DFT results

zinc-blende CdTe, +1.5% shear deformation between [001] and [110] by optB88-vdW -> ΔE vs. the undeformed cell 0.430 meV/atom, shear stress component 0.251 GPa
BeZn4SeTe4 (No. 44), ε_biax = +1.5% in the (001) plane, all other strains zero by DFT-r2SCAN -> ΔE vs. the undeformed cell 4.251 meV/atom, average of the two in-plane principal stresses (tension taken as positive) 1.678 GPa
HfZrO4 (Pc), +0.5% biaxial strain in the (001) plane by DFT-PBEsol -> ΔE vs. the undeformed cell 0.732 meV/atom, average of the two in-plane principal stresses (tension taken as positive) 2.105 GPa
GaAlAs2 (No. 156), ε_biax = +0.5% in the (0001) plane by DFT (LDA) -> ΔE vs. the undeformed cell 0.478 meV/atom, average of the two in-plane principal stresses (tension taken as positive) 0.845 GPa
MgSiO3 post-perovskite (No. 63), +2% uniaxial deformation along [010], cell otherwise fixed by DFT-r2SCAN -> ΔE vs. the undeformed cell 4.317 meV/atom, uniaxial stress σ (positive in tension) 8.399 GPa
33R-SiC, ε_biax = +3% in the (0001) plane, all other strains zero by DFT-PBEsol -> ΔE vs. the undeformed cell 32.98 meV/atom, average of the two in-plane principal stresses (tension taken as positive) 15.95 GPa
Ga3AlAsSb3 (No. 25), ε_biax = -1.2% in the (100) plane by DFT-r2SCAN -> ΔE vs. the undeformed cell 3.173 meV/atom, average of the two in-plane principal stresses (tension taken as positive) -1.572 GPa
HgMg3Te4 (No. 38), under uniaxial strain of +2% in the [001] direction by DFT (LDA) -> ΔE vs. the undeformed cell 0.878 meV/atom, uniaxial stress σ (positive in tension) 0.436 GPa
Na2HgSiS4 (No. 121), under uniaxial strain of -1.5% in the [110] direction by DFT (LDA) -> ΔE vs. the undeformed cell 1.166 meV/atom, uniaxial stress σ (positive in tension) -0.994 GPa
2H-BaNiO3 (No. 194), ε_biax = +3% in the (0001) plane by rev-vdW-DF2 -> ΔE vs. the undeformed cell 14.46 meV/atom, average of the two in-plane principal stresses (tension taken as positive) 5.531 GPa
Sn3Si7 (I-4m2), -0.5% biaxial strain in the (001) plane by GFN1-xTB (tight binding) -> ΔE vs. the undeformed cell 0.460 meV/atom, average of the two in-plane principal stresses (tension taken as positive) -0.466 GPa
C49-TiSi2, ε_biax = +2% in the (100) plane by SevenNet-0 (machine-learned potential) -> ΔE vs. the undeformed cell 5.217 meV/atom, average of the two in-plane principal stresses (tension taken as positive) 2.744 GPa
LiHg2BSe4 (I-4), -1.5% biaxial strain in the (001) plane by PET-MAD-S 1.6 (machine-learned potential) -> ΔE vs. the undeformed cell 2.558 meV/atom, average of the two in-plane principal stresses (tension taken as positive) -1.183 GPa
BaBi2Al2O7 (R32), +0.75% biaxial strain in the (0001) plane by MACE-MPA-0 (machine-learned potential) -> ΔE vs. the undeformed cell 0.821 meV/atom, average of the two in-plane principal stresses (tension taken as positive) 0.935 GPa
In2Al2As3Sb (No. 160), +3% uniaxial deformation along [1-100], cell otherwise fixed by SG4 -> ΔE vs. the undeformed cell 6.558 meV/atom, uniaxial stress σ (positive in tension) 2.693 GPa
Hf2GeN (P63/mmc), +2.4% biaxial strain in the (0001) plane by DFT-PBEsol (remark: doubtful) -> ΔE vs. the undeformed cell 10.44 meV/atom